Simulation summary

AgGaTe2 (silver gallium telluride) (#12) by GGA-PBE (remark: doubtful: it relaxed to a cell whose proportions differ from the given one's by over 8%) -> density of states within about 0.2 eV of the Fermi level 0.554 states/eV per atom, mean Fermi velocity 6.506 10⁵ m/s
Al2Cu (#164), +2% biaxial strain in the (0001) plane, other dimensions held by GGA-PBEsol -> density of states within about 0.2 eV of the Fermi level 0.236 states/eV per atom, mean Fermi velocity 10.23 10⁵ m/s, mean in-plane stress, positive in tension 4.204 GPa
SnPb3Ge4 (#25) by GGA-PBE -> density of states within about 0.2 eV of the Fermi level 0.149 states/eV per atom
CrN (chromium nitride) (#194) by GGA-PBE -> density of states within about 0.2 eV of the Fermi level 0.725 states/eV per atom
SrNb3C6 (#160), on the lattice of SrNb3O6 by r²SCAN -> density of states within about 0.2 eV of the Fermi level 0.237 states/eV per atom
Fe2SbTe (#187) by r²SCAN -> density of states within about 0.2 eV of the Fermi level 0.889 states/eV per atom, mean Fermi velocity 2.751 10⁵ m/s, spin polarisation near the Fermi level -35.00 %, largest spin moment on one atom 1.923 μB
PbSi3C2Ge2 (#156) by GFN1-xTB (tight binding) -> density of states within about 0.2 eV of the Fermi level 0.067 states/eV per atom
HfN (P63/mmc) by LAK -> density of states within about 0.2 eV of the Fermi level 0.245 states/eV per atom, mean Fermi velocity 5.224 10⁵ m/s
R8 germanium by GGA-PBE -> density of states within about 0.2 eV of the Fermi level 0.138 states/eV per atom
Ni2InSb (#31), +3.6% shear strain between [001] and [010] by GGA-PBE (remark: doubtful: the k-mesh, or the interpolation on it, may be too coarse) -> density of states within about 0.2 eV of the Fermi level 0.388 states/eV per atom
CaCu2Ge2 (I4/mmm) by r²SCAN -> density of states within about 0.2 eV of the Fermi level 0.290 states/eV per atom
ZrVN2 (#123), on the lattice of ZrNbN2 by r²SCAN -> density of states within about 0.2 eV of the Fermi level 0.427 states/eV per atom
CuPt-ordered Ga2AsSb (R3m) by GGA-PBEsol -> density of states within about 0.2 eV of the Fermi level 0.026 states/eV per atom
InTe (indium monotelluride) (#225), -3.6% biaxial strain in the (001) plane by PBE+D3(BJ) -> density of states within about 0.2 eV of the Fermi level 0.357 states/eV per atom, energy relative to the unstrained cell 27.76 meV/atom, mean in-plane stress, positive in tension -4.488 GPa
Ba2RuSnO6 (#123), -0.5% biaxial strain in the (001) plane by GGA-PBEsol -> density of states within about 0.2 eV of the Fermi level 0.419 states/eV per atom, energy relative to the unstrained cell 0.742 meV/atom, mean in-plane stress, positive in tension -1.865 GPa
MgAuP (#189), on the lattice of MgAgP by GGA-PBEsol -> density of states within about 0.2 eV of the Fermi level 0.162 states/eV per atom
half-Heusler DyPtBi, +1.2% biaxial strain in the (001) plane by GGA-PBEsol -> density of states within about 0.2 eV of the Fermi level 2.876 states/eV per atom, mean Fermi velocity 0.524 10⁵ m/s, spin polarisation near the Fermi level -93.14 %, largest spin moment on one atom 4.694 μB, energy relative to the unstrained cell -1.750 meV/atom, mean in-plane stress, positive in tension 1.685 GPa
MnCoS (#216), at 3 GPa by GGA-PBEsol -> density of states within about 0.2 eV of the Fermi level 0.599 states/eV per atom, mean Fermi velocity 2.561 10⁵ m/s, spin polarisation near the Fermi level 99.82 %, largest spin moment on one atom 3.096 μB
RuCoAl2 (#139) by GGA-PBE -> density of states within about 0.2 eV of the Fermi level 0.495 states/eV per atom
CrB-type VB (Cmcm) by SCAN -> density of states within about 0.2 eV of the Fermi level 0.284 states/eV per atom, mean Fermi velocity 4.044 10⁵ m/s
InAuB2C2 (#164), on the lattice of LiAuB2C2 by GGA-PBEsol -> density of states within about 0.2 eV of the Fermi level 0.206 states/eV per atom
Ni3Sn3Sb (#8) by vdW-DF-C09 -> density of states within about 0.2 eV of the Fermi level 0.437 states/eV per atom
Si (silicon) (#221), +1% biaxial strain in the (111) plane by LDA -> density of states within about 0.2 eV of the Fermi level 0.435 states/eV per atom, mean Fermi velocity 12.93 10⁵ m/s, energy relative to the unstrained cell 1.391 meV/atom, mean in-plane stress, positive in tension 1.188 GPa
CuO (P42/mmc) by r²SCAN -> density of states within about 0.2 eV of the Fermi level 0.551 states/eV per atom, mean Fermi velocity 2.971 10⁵ m/s